hydroxylated (0001) surface of α-Al2O3 with a bridging OH density of 15.3 nm⁻², N atom (in C8H24N4Ta; bonded to 2 C and Ta; accepting an H bond from O; one of 4 alike) of the adsorbed product of the step O-H* + Ta(NMe2)5 → O-Ta(NMe2)4* + HNMe2, θ = 0.73 nm⁻² by r2SCAN on r2SCAN+rVV10 geometries (remark: the product may have lower forms) => Bader atomic charge q(N) in the electronic ground state -1.28 e, final-state Bader charge of N, including the core-hole charge -1.20 e, screening electrons gained by the adsorbate with the core hole (Bader count, which overstates charge transfer) 0.16, CLS_max − CLS_min for N 1s over like atoms (initial state) 0.42 eV
the gas-phase dissociative electron attachment e⁻ + WI2 → WI + I⁻ by CCSD(T)//ωB97X-D3(BJ) (remark: not checked against measurements) => Eth (thermochemical, 0 K) 0.20 eV
monoclinic YAl3N4 (space group Cm), Cr dopant on an Y site, ordered alloy, under the most favorable growth conditions for the defect, Δμ_Cr = 0 eV and Δμ_Y = -2.17 eV relative to the elemental phases by r2SCAN with HSE06 band edges (remark: the host itself is unstable; the chemical potentials are unsure; an unsure finite-size correction; not checked against measurements) => defect formation energy of the +3 charge state for EF at the valence band edge -4.52 eV
polar orthorhombic HfO2 (space group Pca21), C interstitial defect, at the energy minimum of the migration path by hybrid DFT (HSE06) (remark: a rival form or path lies close; not checked against measurements) => lowest principal value of the elastic dipole tensor for q = +4, EF = E_VBM (positive = expansive) 9.2 eV, second-largest principal value of the elastic dipole tensor Pij at q = +4 with the Fermi level at the valence band edge (positive sign for expansion) 22.1 eV, largest principal value of the elastic dipole tensor in charge state +4 with the Fermi level at the VBM (positive for lattice expansion) 27.3 eV
GaMe3 adsorbed on bare cubic TaN(100), distorted, adsorbed without dissociation, 0.65/nm² by r2SCAN+rVV10 (remark: the thin slab distorts; the surface is metastable, as it has a lower form) => surface preparation energy (distortion to the adsorption geometry) 0.25 eV, adsorbate deformation energy 0.90 eV, ΔE_int of the deformed adsorbate and slab -2.91 eV, nonlocal dispersion contribution to the adsorption energy -0.61 eV
reaction SiF* → F* + Si* on Si-terminated Mo3Si(110) by harmonic transition-state theory on optB88-vdW//rev-vdW-DF2 (remark: the same calculation in rev-vdW-DF2 missed its lab check on barriers) => log10 of the forward rate coefficient in s⁻¹ at 200 °C 7.3, log10 of the forward rate coefficient in s⁻¹ at 300 °C 8.2, log10 of the forward rate coefficient in s⁻¹ at 400 °C 8.9, log10 of the reverse rate constant in s⁻¹ at 300 °C, per site at unit coverages 7.5
gas-phase reaction NH3 + Si(CH3)(OSiH3)3 → CH4 + Si(NH2)(OSiH3)3, second reactant: a molecular model of a methyl; surface modeled: a low-k organosilicate by r2SCAN-D4//ωB97X-D3(BJ) (remark: not checked against measurements) => heat of reaction ΔH at 298 K -64.3 kJ/mol
amorphous form of InGaZnO4, O atom (bonded to 2 In, 1 Ga and 1 Zn; 3.93 Å from the defect) at an O vacancy (charge 0; the missing O was bonded to 1 In and 2 Ga; nearest metals Ga at 1.6 Å, Ga at 1.8 Å, In at 2.3 Å, Zn at 2.9 Å and Zn at 3.0 Å) by LAK on r2SCAN geometries (remark: such values missed their lab check; a learned potential made the glass) => ¹⁷O NMR quadrupolar coupling parameter C_Q 4.33 MHz
wurtzite AlN with 12.5% Sr and 12.5% Ti on the cation sublattice, stress-free, Al36Sr6Ti6N48 SQS supercell, one configuration by r2SCAN+rVV10 => clamped static relative permittivity perpendicular to the c axis 10.28, static dielectric constant along c at fixed strain 11.90
gas-phase dissociative ionization e⁻ + Mo(NtBu)2(OH)2 → Mo(NtBu)2(OH)⁺ + OH + 2 e⁻ by PBE0-D3(BJ)//ωB97X-D3(BJ) (remark: not checked against measurements) => Eth (thermochemical, 0 K) 11.24 eV
CCHCHCHCCH2CH2CO* → CCHCHCHCCHCH2CO* + H* on Rh(211) by rev-vdW-DF2 (remark: this method missed its lab check) => activation energy (Ea) relative to the adsorbed reactant state 0.43 eV
Ru(0001)-p(2×2)-O (θ = 1/4, hcp sites), surface Ru atom (bonded to 9 Ru, and to O of the adsorbate; 1.2 Å below the adsorbate-free surface's top heavy atom) beside the adsorbed product of the step H2O → OH* + H* (H2O dissociates at a bond to H), θ = 0.99 nm⁻² by r2SCAN ΔSCF on r2SCAN+rVV10 geometries (remark: the product may have lower forms) => Ru 3d5/2 binding energy (referenced to the Fermi level, calibrated to one measured line) 279.77 eV, Ru 3d5/2 core-level shift with respect to the substrate line -0.22 eV, initial-state term of ΔEB(Ru 3d5/2) relative to the substrate line -0.16 eV, Ru 3d5/2 XPS shift due to final-state effects, measured from the substrate's own peak -0.06 eV
Ge(001)-(2×1):H, reaction Si3H8(g) + H* → SiH3* + Si2H6(g) (exchange with a surface group; the molecule's Si atom gives one of its own H atoms to the leaving group, and takes the surface's) at a surface Ge atom, lateral cell area of 2.56 nm² by ωB97M-V//r2SCAN+rVV10 with a CCSD(T) cluster correction (remark: not checked against measurements) => energy of adsorption before reaction, with negative values for bound states -0.60 eV, ΔE_rxn from the separated reactants to the separated products -0.42 eV, reaction energy from separated reactants to adsorbed products, before desorption -0.77 eV, desorption energy of the gaseous product 0.35 eV
LaF3(0001), reaction La* + F* + C2H6(g) → La(C2H5)* + HF(g) at a top La atom (originally bonded to 9 F), 1.33 nm² cell by HSE06-D3(BJ)//r2SCAN+rVV10 (remark: not checked against measurements) => energy change on ligand uptake 2.85 eV
an isolated pair of neutral S and Rb atoms, lowest electronic state found, head-on collision, by centre-of-mass energy by scalar-relativistic PBE0 (remark: not checked against measurements) => r_min at 1 eV 1.970 Å, r_min at 3 eV 1.849 Å, r_min at 10 eV 1.613 Å, r_min at 30 eV 1.337 Å, r_min at 100 eV 1.048 Å, r_min at 300 eV 0.774 Å
low-cristobalite SiO2 (101) facet terminated by single silanols at 4.9/nm², adsorbed product of the step O-SiH(NMe2)2* → O-SiH(NMeCH2)* + HNMe2 (earlier: SiH(NMe2)3 binds at O-H and loses NMe2 as HNMe2), θ = 0.61 nm⁻² by r2SCAN on r2SCAN+rVV10 geometries (remark: the product may have lower forms) => vacuum level with the adsorbate relative to that of the adsorbate-free surface -0.42 eV